| crystal | space group | theory | result |
|---|---|---|---|
| Mg4 Pd2 Rh1 | Cmmm, No. 65 | DFT (r2SCAN) | average QTAIM charge of Mg 1.53 e; average QTAIM charge of Rh -2.09 e; average QTAIM charge of Pd -2.01 e |
| BaPbP2O7 | Pnma | DFT (r2SCAN) | average QTAIM charge of Ba 1.71 e; average QTAIM charge of Pb 1.54 e; average QTAIM charge of P 3.86 e; average QTAIM charge of O -1.57 e |
| Cu1 Hf1 K1 S1 Te2 | Cmcm, No. 63 | r2SCAN+rVV10 | average QTAIM charge of K 0.80 e; average QTAIM charge of Cu 0.31 e; average QTAIM charge of Hf 1.97 e; average QTAIM charge of Te -0.95 e; average QTAIM charge of S -1.18 e |
| C4H8CoO7 | P-1, No. 2 | r2SCAN+U+rVV10 | average QTAIM charge of Co 1.49 e; average QTAIM charge of H 0.50 e; average QTAIM charge of C 0.84 e; average QTAIM charge of O -1.27 e |